Computed values

Sr2HfRuO6 (strontium hafnium ruthenium oxide) (C2/m, no. 12), biaxial ε∥ = +0.5%, (100) plane by PBEsol => magnetization M 0.20 μB/atom
MoVS2Se2 (P3m1) by PBE+D3(BJ) => magnetization M 0.13 μB/atom
rutile iron difluoride, applied [110]–[001] shear of +1.12% by HSE06 => magnetization M 0.00 μB/atom; vs lab value: FeF2 (amorphous): saturation moment per atom 1.3 μB (film, approximate; saturated at high field, below 21 K, magnetization)
WMoZn<sub>12</sub> (No. 166), -4.5% equibiaxial strain in (0001), other strain components zero by PBE => magnetization M 0.02 μB/atom